Computed values

Co2 Fe1 Mn3 Ni6 in Pmm2, orthorhombic (-1% biaxial strain in the (001) plane) was studied in PBEsol+DMFT, where its max. long-lived d moment (PM state) equals 3.071 Bohr magnetons and its maximum equal-time d-shell moment equals 3.353 Bohr magnetons.
Within r2SCAN+rVV10, Cr1 O6 Pd2 in C2/m, monoclinic (spins alternating (001) planes) is found to have a magnetic moment per atom of 0.00 μB/atom.